Computed values

K₂Zn₅As₄ in Cmcm, (001) surface plane
functional: r2SCAN+rVV10
surface energy: 0.63 J/m^2

Cu₂S in P4₃2₁2, (102) surface plane
functional: DFT-r2SCAN
surface energy: 0.37 J/m^2

BaSr₂Au₂ in P2₁/m, (001) surface plane
functional: DFT-r2SCAN
surface energy: 0.49 J/m^2

Mn₂CoSn in Imm2, (112) surface plane
functional: DFT-r2SCAN
surface energy: 1.03 J/m^2

Ti₄AlN₂ in Cmcm, (023) surface plane
functional: DFT-r2SCAN
surface energy: 2.06 J/m^2

La₃AsO in Pm3̄m, (100) surface plane
functional: r2SCAN+rVV10
surface energy: 0.78 J/m^2

La3B2N4 in Immm, (101) surface
functional: DFT-r2SCAN
surface energy: 1.33 J/m^2

CdSn₂As₂ in R3̄m, (011̄8) surface plane
functional: r2SCAN+rVV10
surface energy: 0.62 J/m^2

Ba2MnZn2As2O2 in I4/mmm, (102) surface
functional: DFT-r2SCAN
surface energy: 0.76 J/m^2

Sr₃Rh₈B₆ in Fmmm, (011) surface plane
functional: DFT-r2SCAN
surface energy: 1.65 J/m^2

Th₅Rh₂ in C2/c, (111) surface plane
functional: DFT-r2SCAN
surface energy: 1.28 J/m^2

PdAg7 in Fm-3m, (211) surface
functional: DFT-r2SCAN
surface energy: 1.13 J/m^2

LiLa₃MnO₇ in P2₁/m, (001) surface plane
functional: DFT-r2SCAN
surface energy: 0.98 J/m^2

NaSrB₁₂ in Fm3̄m, (311) surface plane
functional: DFT-r2SCAN
surface energy: 2.14 J/m^2

Tl4GeS4 in Cc, (010) surface
functional: r2SCAN+rVV10
surface energy: 0.28 J/m^2

ZnMoN₂ in P6₃/mmc, (0001) surface plane
functional: DFT-r2SCAN
remark: may be polar
surface energy: 2.28 J/m^2

Bi₄O₄Se₃ in Cm, (201) surface plane
functional: DFT-r2SCAN
surface energy: 0.44 J/m^2

chalcopyrite BeGeAs₂, (112) surface plane
functional: r2SCAN+rVV10
remark: may be polar
surface energy: 1.21 J/m^2

YNi₄Ge₂ in Pnma, (102) surface plane, spin-restricted
functional: DFT-r2SCAN
surface energy: 1.25 J/m^2

LiMn2Ni9 in P4/mmm, (112) surface
functional: DFT-r2SCAN
surface energy: 2.14 J/m^2

GeSbSe in Pnna, (001) surface
functional: r2SCAN+rVV10
surface energy: 0.15 J/m^2

Tl₃VSe₄ in I4̄3m, (411) surface plane
functional: r2SCAN+rVV10
surface energy: 0.34 J/m^2

LaScSi in I4/mmm, (001) surface plane
functional: DFT-r2SCAN
surface energy: 0.62 J/m^2

Sr₃Al₂Ge₄ in C2/m, (001) surface plane
functional: DFT-r2SCAN
surface energy: 0.68 J/m^2